First-principles data

r²SCAN+rVV10 gives triclinic Ga2TiS5 (space group P-1, triclinic) a ΔEf of -1.0 eV atom⁻¹.
r²SCAN predicts that a (01-12) slab of rhombohedral Co3CuBeSi3 (space group R3, rhombohedral) (without spin polarization) has a surface energy γ of 2.1 J/m².
r²SCAN predicts that monoclinic Zn2BeO3 (space group P2_1, monoclinic) has a ΔEf of -2.0 eV atom⁻¹.
r²SCAN+U+rVV10 gives orthorhombic BiNi2TiO6 (space group P2_12_12_1, orthorhombic) a calculated density of 7.13 g cm⁻³ and a formation energy with respect to competing phases of 59 meV atom⁻¹.
r²SCAN gives tetragonal AlPO4 (space group I-4, tetragonal) a calculated density of 2.54 g cm⁻³, a formation energy with respect to competing phases of 311 meV atom⁻¹ and a crystal binding energy relative to isolated atoms of 5.61 eV atom⁻¹. As measured, AlPO4 (berlinite, P3121) has a density of 2.64 g/cm³ (natural crystal).
r²SCAN gives NaMoRe2O6 (space group P-1) a formation energy with respect to competing phases of 53 meV atom⁻¹.
r²SCAN+U+rVV10 gives monoclinic BiTi2O5 (space group C2/m, monoclinic) a ΔEf of -2.7 eV atom⁻¹.
r²SCAN gives a (111) slab of cubic CO2 (space group Pa-3, cubic) an IP of 9.3 eV.